Formula  System  Method  Remark  Attacked-Si Bader charge [e]  QTAIM charge of the leaving C atom [e]  Bader charge q of the S from the incoming molecule [e]  Bader charge of the transferred hydrogen [e]
organosilicate glass (SiCOH) with two methyl groups to three Si (modelled as Si27C18O45H54)  reaction Si-CH3 + H2S → Si-SH + CH4 of one molecule with one Si-CH3 bond, at one 1.83 Å bond picked for a low transition state, with the attacked Si bonded to 3 O and 1 C, and the leaving C to 3 H and 1 Si at angles of 111°, 111° and 111° to the bond, with the molecule beside it, before it reacts  r2SCAN+rVV10  the glass is a bond-switching model  3.15  -0.80  0.09  -0.05